DFT results

When the band of the bend of SiH bonded to Ge and two Si (2 modes per cell) at the reacting site before the step Cl* + H* → HCl(g) (at two bonded surface atoms (Si-Cl and Ge-H)) on otherwise H-covered Si(110) (1.3 nm² cell) is calculated with rev-vdW-DF2 (remark: not checked against measurements), the surface-normal component of the infrared intensity per cell is 1.9 km/mol.
We ran DFT-PBEsol on the band of the scissor of CH2 bonded to C and N (mixed with the antisymmetric deformation of CH3 bonded to C; the lower in wavenumber of 2 such; one mode per cell) at the reacting site before the step O-H* + O-Hf(NEtMe)3* → (O)2Hf(NEtMe)2* + HNEtMe (earlier: Hf(NEtMe)4 binds at O-H and loses NEtMe as HNEtMe) on amorphous SiO2 with 4.1 OH per nm² (1.5 nm² cell) (remark: not checked against measurements; one small patch, and a learned potential made the glass; rough, from few k-points) and found that its sum of the two in-plane components of the infrared intensity per cell is 4.1 km/mol.